Computed values

CdHg2Se2Te [Cmc21], (110) surface, 6.6 Å film
functional: r2SCAN+D3(BJ)-ATM
ionisation energy: 5.66 eV

RbO4Br [Pnma], neutral hydrogen at an interstitial site (H(i)), 48-atom cell
functional: HSE06 hybrid DFT
maximum atomic displacement in the host lattice: 0.681 Å

MgAu2AgAl2(10-10) surface [P-3m1], 3.9 Å film
functional: PET-OMat-S (machine-learned potential)
surface energy: 1.04 J/m²

Mo4N3 [Imm2]
functional: r2SCAN meta-GGA
unit cell dimension a: 2.854 Å
b: 7.100 Å
unit-cell edge length c: 7.494 Å

Mg3HfCo8 [P3m1], neutral Mg vacancy (next to 12 Co and 4 Mg), 36-atom cell, from the pure elements
functional: r2SCAN meta-GGA
E_f: 2.21 eV

CdHgSSe [Cm], neutral S vacancy (site 4 of 4), 32-atom cell, from the pure elements
functional: PET-OMAD-S (machine-learned potential)
E_f: 1.76 eV

Sr3Pt [P312], substitutional yttrium impurity at the strontium site (Y(Sr)), 1 in 18
functional: r2SCAN meta-GGA
substitution energy E_sub: 0.23 eV

Zn4Si3GeO12 [R3]
functional: HSE06 hybrid DFT
formation energy from the elements: -1.99 eV atom⁻¹

Ba2CaUO6 [P21/c], neutral vacant uranium site (Va(U)), 40-atom cell, from the pure elements
functional: HSE06 hybrid DFT
remark: doubtful: it includes the strain energy of another functional's geometry
E_f: 23.03 eV

Hf2Ta2S5Se3 [P3m1], neutral Se-on-S antisite (site 5 of 5), 36-atom cell, from the pure elements
functional: optB88-vdW
remark: doubtful: it includes the strain energy of another functional's geometry
E_f: 0.62 eV

Na2H4NiSe2O10 [P-1], substitutional nitrogen impurity at the oxygen site (N(O)) (site 4 of 5), 1 in 20
functional: DFT (PBEsol)
net spin magnetization integrated over the cell: 5 μ_B
highest spin magnetic moment among all atomic sites: 1.658 μ_B

Pt6TeSe5 [R32]
functional: HSE06 hybrid DFT
theoretical bandgap: 0.00 eV

W3MoS4Te4 [Cm], ultrathin sheet, 1 layer
functional: SOGGA
remark: doubtful: it includes the strain energy of another functional's geometry
formation energy from the elements: -0.51 eV atom⁻¹

perovskite gadolinium nickelate [Pnma], substitutional sulfur impurity at the oxygen site (S(O)) (4-fold site), 1 in 24
functional: DFT (PBEsol)
remark: doubtful
net spin magnetization integrated over the cell: 60.32 μ_B

PdNiIn2Bi [P3m1], neutral nickel self-interstitial (Ni(i)), 30-atom cell, from the pure elements
functional: HSE06 hybrid DFT
remark: doubtful: it includes the strain energy of another functional's geometry
E_f: 0.41 eV

MgLa2Cu3Zn4 [P-4m2], neutral copper-on-magnesium antisite defect (Cu(Mg)), 40-atom cell
functional: r2SCAN meta-GGA
DOS within ~0.4 eV of E_F: 0.674 states/eV per atom